Compound; Space group; Case; Functional; Remark; Electron band mass [m_0]
Sr₂ZrPbO₆; Pmma; -; r2SCAN; -; 0.41
CdZnSe₂; Pmc2₁; -; PBEsol; -; 0.07
C₁₀H₁₀F₆IN₂P; C2/m; biaxially strained by -1% in the (100) plane; r2SCAN+D4; doubtful; 2.41
Mg₂Cd₃ZnO₆; P2/m; -0.5% strain applied along the [010] axis; r2SCAN; -; 0.21
C₇H₅NS₅; P1̄; -1.5% strain applied along the [100] axis; r2SCAN+D3(BJ); -; 1.68
ZnAl₂SnN₄; Pm; -; r2SCAN; -; 0.20
BiNS₂F₆; Cmmm; +1.5% shear, axes [100] and [010]; HSE06+D3; doubtful; 1.22
scheelite-type LuVO₄; -; biaxially strained by -3.6% in the (110) plane; PBEsol; doubtful; 1.44
Ba₂Sr₄N₃H₃; C2/m; -; HSE06; -; 0.58
CaCdMo2O8; I-4; -; LDA; -; 1.11
marcasite FeS₂; Pnnm; +2.4% strain applied along the [010] axis; r2SCAN; -; 1.54
CdZn2HgTe4; I-4; -; r2SCAN; -; 0.07